Computed values

| Crystal | Symmetry | System | experiment | Theory | Remark | Result |
|---|---|---|---|---|---|---|
| Au5CuSn6 | P-3m1, trigonal | +1.6% biaxial strain in the (0001) plane | - | DFT-PBEsol | - | average volume per atom 22.3 Å³ per atom |
| PbMg2SeTe2 | Imm2 | - | - | DFT-r2SCAN | - | average volume per atom 35.4 Å³ per atom |
| In2AlAs3 | P3m1, trigonal | - | - | MACE-MPA-0+D3(BJ) (machine-learned potential) | - | wavenumber of the lowest-lying optical phonon at the Brillouin zone centre (negative if imaginary) 27.03 cm⁻¹ |
| demicheleite-(Br) (BiSBr) | Pnma, orthorhombic | +2.4% uniaxial strain along [010] | unstrained BiSBr (Pnma): optical gap = 1.96 eV (optical absorption) | HSE06@PBE | - | calculated band gap 2.53 eV |
| ordered W0.5Mo0.5 | Ama2, orthorhombic | - | - | DFT-r2SCAN | - | cell length a 5.061 Å; lattice parameter b 7.127 Å; lattice constant c 7.129 Å; ρ 14.45 g/cm³; mean nearest-neighbour (NN) spacing 2.596 Å; minimum distance from W to its nearest neighbors 2.519 Å |
| Ca2OsH6 | Fm-3m, cubic | +1% biaxial strain in the (110) plane | - | DFT-PBE | without LO-TO splitting | top zone-centre optical mode 1917 cm⁻¹ |
| TiTa2NbC4 | P2/m, monoclinic | +0.8% uniaxial strain along [010] | - | MACE-MPA-0 (machine-learned potential) | - | average volume per atom 11.0 Å³ per atom |
| BiO2 | I4_1/amd, tetragonal | - | - | DFT-r2SCAN | - | E_form -1.01 eV atom⁻¹ |
| K2NaAsCl6 | Fm-3m | at 2 GPa | - | DFT-PBEsol | - | average volume per atom 25.1 Å³ per atom |
| diamond-cubic Ge | Fd-3m | - | - | revPBE | - | D(E) averaged from about 0.2 eV below to about 0.2 eV above E_F 0.026 states/eV per atom |
| InGaB2N4 | R3m, rhombohedral | - | - | PET-OMAD-S (machine-learned potential) | without LO-TO splitting | top zone-centre optical mode 1154 cm⁻¹ |
| SrAg2Zn2 | I4/mmm, tetragonal | - | - | DFT-PBE | - | D(E) averaged from about 0.2 eV below to about 0.2 eV above E_F 0.454 states/eV per atom |